The reaction [C4H9S]* + MoCl5 → Cl* + [C4H9S]MoCl4 at a full inhibitor layer of butanethiol (bound by BuSH + OH* → C4H9S* + H2O; 4.1 per nm²) on amorphous WO3 with 4.1 OH/nm² (model of the native oxide on W) (slab cell with a surface area of 1.46 nm²) was studied in optB88-vdW//r2SCAN+rVV10 (remark: not checked against measurements; one patch of a glass that a learned potential made; other bonds change too), where its reaction energy (from the separated reactants to the separated products) equals 0.86 eV.
Within ωB97M-V//r2SCAN+rVV10, the reaction SiH3* → SiH* + H2(g) (elimination from an adsorbed fragment; the group's H leaves with one of its own H atoms) at the two atoms of one dimer (Ge-SiH3 and Ge-H) on otherwise hydrogen-covered silicon (001)-(2×1) surface (lateral cell area of 2.36 nm²) (remark: not checked against measurements; other bonds change too) is found to have a reaction energy (to the separated products) of 2.14 eV, a reaction energy (to the adsorbed products, before desorption) of 2.04 eV and a desorption energy of the gaseous product of 0.09 eV.
Within optB88-vdW//rev-vdW-DF2, CH3C(N)NCH2O* dissociation to CH3C(N)NCHO* + H* at the (111) surface of copper (remark: not checked against measurements) is found to have a reaction energy (each species adsorbed separately) of -0.35 eV.
Within HSE06-D3(BJ)//r2SCAN+rVV10, the reaction O-H* + O-Hf(NEt2)3* → (O)2Hf(NEt2)2* + HNEt2 (later ligand exchange; following O-H* + Hf(NEt2)4 → O-Hf(NEt2)3* + HNEt2; the grafted Hf is bonded to two O of the surface) on hydroxylated HfO2 (monoclinic) (-111), 2.3 terminal + 2.3 bridging OH/nm^2 (lateral cell area of 1.31 nm²) (remark: not checked against measurements) is found to have a reaction energy (to the separated products) of 1.25 eV, a reaction energy (to the separated products, at the best site found) of 0.58 eV, a reaction energy (to the adsorbed products, before desorption) of 0.32 eV and a desorption energy of the gaseous product of 0.94 eV.
The reaction O-H* + MoCl5 → O-MoCl4* + HCl at a full inhibitor layer of (3-aminopropyl)triethoxysilane (bound by APTES + H* → SiC7H18NO2* + C2H6O; 1.4 per nm²) on a-SiO2 with a surface OH coverage of 4.1 per nm² (slab cell with a surface area of 1.45 nm²) was studied in r2SCAN+rVV10 (remark: not checked against measurements; one patch of a glass that a learned potential made; the slab has a lower form), where its reaction energy (from the separated reactants to the adsorbed products) equals 0.05 eV.
Within r2SCAN+rVV10, the reaction [C2H5S]* + HfCl4 → Cl* + [C2H5S]HfCl3* at a full inhibitor layer of diethyl sulfide (bound by Et2S → C2H5S* + C2H5*; 2.7 per nm²) on bare W(110) surface (slab cell with a surface area of 1.48 nm²) (remark: not checked against measurements; the separated products may be too high) is found to have a reaction energy (from the separated reactants to the separated products) of 1.66 eV.
The reaction O-H* + MoCl5 → O-MoCl4* + HCl at a full inhibitor layer of butanoic acid (bound by nPrCOOH + OH* → C4H7O2* + H2O; 4.5 per nm²), less one molecule per cell, on amorphous Al2O3 with 7.2 OH per nm² (1.11 nm² cell) was studied in HSE06-D3(BJ)//r2SCAN+rVV10 (remark: not checked against measurements; a surface atom is drawn up, over an unknown barrier; one patch of a glass that a learned potential made; the reference layer relaxed to a lower form; the separated products may be too high; the slab has a lower form), where its reaction energy (from the separated reactants to the separated products) equals -0.45 eV.
Within r2SCAN+rVV10//rev-vdW-DF2, *CHOH → *COH + *H on Al3Ti(110) (Al-terminated) (remark: not checked against measurements) is found to have a reaction energy (each species adsorbed separately) of 0.25 eV.